DFT results

Calculations on fluorine substituting for oxygen in amorphous InGaZnO4 with a low density of 4.75 g/cm³ (oxygen position formerly bound to gallium (1.83 Å), zinc (2.00 Å) and indium (2.06 Å)) with DD-PBE0 (remark: a learned potential made the glass; not checked against measurements; one site in one model) yield an O-vacancy filling reaction energy vs. ½F2 (q_empty = 0, q_filled = +1, E_F at CBM, favorable below zero) of -3.55 eV and an O-vacancy filling reaction energy vs. ½F2 (q_empty = +2, q_filled = +1, E_F at CBM, favorable below zero) of -5.45 eV.